Mg₃NiO₄ [Cmmm] by rigid-ion Morse (force field) -> isotropic shear modulus μ (Hill approximation) 104.4 GPa, Hill Young's modulus EH 261.1 GPa, Hill-averaged Poisson ratio 0.250, aggregate compressional wave velocity VP 8.538 km/s, polycrystalline transverse sound velocity 4.928 km/s, Debye temperature from elastic wave velocities 770.6 K
CaAl4 [Fmmm] by HISS -> density of states within about 0.4 eV of the Fermi energy 0.266 states/eV per atom
(10-11) PtAg₂ surface [P-3m1], 9.2 Å thick film by HISS (remark: doubtful: it includes the strain energy of another functional's geometry) -> γ_surf 1.32 J/m²
RuO2 [Pa-3] by OFR2 -> density of states within about 0.4 eV of the Fermi energy 0.537 states/eV per atom
VSiC₂ [P3m1], neutral interstitial vanadium, pure-element reservoirs, 48-atom supercell by r2SCAN-L (remark: doubtful: it includes the strain energy of another functional's geometry) -> formation enthalpy 1.12 eV
NiTeS [P3m1], isolated sheet, 4-layer by HSE06+D3(BJ) (remark: doubtful) -> WF 4.42 eV
Bi₄SeS₂Te₃ [Pm] by SCAN+rVV10 -> formation energy from the elements -0.25 eV per atom
ThAu2Si2 [I4/mmm], (100) surface, 6.5 Å film by DFT-PBEsol -> WF 4.46 eV
Co₂Sn₃ [P6₃/mmc] by DFT-PBEsol -> formation energy from the elements -0.09 eV per atom
Ga3AlP2Sb2 [P3m1], (11-20) surface, 6.1 Å film by DFT-r2SCAN -> γ_surf 0.55 J/m²
MnIr₃ [Pm-3m] by DFT-r2SCAN -> net spin moment 0.57 μ_B/atom
(001) Ca₂BiF surface [P4/nmm], 8.8 Å thick film by DFT-r2SCAN -> EA 2.24 eV